{"compound": "GeSi2O6", "space_group": "P32", "method": "r²SCAN", "ρ [g/cc]": 3.20, "energy above the convex hull of competing phases [meV per atom]": 28, "cohesive energy E_c [eV per atom]": 5.95}
{"compound": "CsSc21As18Te6", "space_group": "P-31m", "method": "r²SCAN+rVV10", "ρ [g/cc]": 4.74, "energy above the convex hull of competing phases [meV per atom]": 35, "cohesive energy E_c [eV per atom]": 4.99, "N(E_F) [per eV per atom]": 0.17}
{"compound": "LuPa3N4", "space_group": "Cmmm", "method": "r²SCAN", "ρ [g/cc]": 13.14, "energy above the convex hull of competing phases [meV per atom]": 42, "cohesive energy E_c [eV per atom]": 7.14, "N(E_F) [per eV per atom]": 0.54}
{"compound": "iridium gallium boride (Ir4GaB3)", "space_group": "Pmmm", "method": "r²SCAN", "ρ [g/cc]": 15.03, "energy above the convex hull of competing phases [meV per atom]": 232, "cohesive energy E_c [eV per atom]": 6.29, "N(E_F) [per eV per atom]": 0.29}
{"compound": "Lu-In compound LuIn3", "space_group": "Pm-3m", "method": "MS2", "ρ [g/cc]": 9.30, "N(E_F) [per eV per atom]": 0.49}
{"compound": "Ta3HgC2S2", "space_group": "R-3m", "method": "r²SCAN", "ρ [g/cc]": 10.62, "energy above the convex hull of competing phases [meV per atom]": 58, "cohesive energy E_c [eV per atom]": 6.47, "N(E_F) [per eV per atom]": 0.45}
{"compound": "lead magnesium sulfide (Pb3MgS4)", "space_group": "R-3m", "method": "r²SCAN+rVV10", "ρ [g/cc]": 6.69, "energy above the convex hull of competing phases [meV per atom]": 52, "cohesive energy E_c [eV per atom]": 3.80}
{"compound": "LiAlSiTe4", "space_group": "I-4", "method": "r²SCAN+rVV10", "ρ [g/cc]": 4.32, "energy above the convex hull of competing phases [meV per atom]": 17, "cohesive energy E_c [eV per atom]": 3.38}
{"compound": "LuYS3", "space_group": "Pnma", "method": "r²SCAN+rVV10", "ρ [g/cc]": 5.33, "energy above the convex hull of competing phases [meV per atom]": 22, "cohesive energy E_c [eV per atom]": 5.99}
{"compound": "Ge5O8(OH)4", "space_group": "P-1", "method": "r²SCAN+rVV10", "ρ [g/cc]": 5.35, "energy above the convex hull of competing phases [meV per atom]": 26, "cohesive energy E_c [eV per atom]": 4.68}
{"compound": "KGd2H2S2", "space_group": "R-3m", "method": "r²SCAN", "ρ [g/cc]": 4.92, "energy above the convex hull of competing phases [meV per atom]": 31, "cohesive energy E_c [eV per atom]": 4.30, "N(E_F) [per eV per atom]": 0.29}
{"compound": "Tm-Pt-Ga compound Tm3Pt2Ga9", "space_group": "Immm", "method": "r²SCAN", "ρ [g/cc]": 10.14, "energy above the convex hull of competing phases [meV per atom]": 21, "N(E_F) [per eV per atom]": 0.27}